crystal & space group & method & remark & mixing energy relative to Pb$_{3}$Zr$_{2}$TiO$_{9}$ and Ba$_{3}$Zr$_{2}$TiO$_{9}$ in the P3m1 structure [meV per atom] \\
\hline
BaPb2Zr2TiO9 & P3m1 & DFT (LDA) & doubtful: it includes the strain energy of another functional's geometry & 8.785 \\